Simulation summary

Formula & System & Method & Remark & Energy of mixing from BiOBr and SbOBr as such sheets [meV/atom] \\
\hline
BiSbO$_2$Br$_2$ & freestanding sheet & GGA-PBEsol & doubtful: the cell and its end members may not have kept one structure & -12.00 \\